compound; symmetry; theory; theoretical minimum vertical gap between the valence and conduction bands [eV]; theoretical band gap with SOC [eV]; theoretical minimum direct band gap with spin-orbit coupling [eV]
Mg2N3Pa; Immm, #71; DFT-HSE06; 3.22; 2.89; 3.01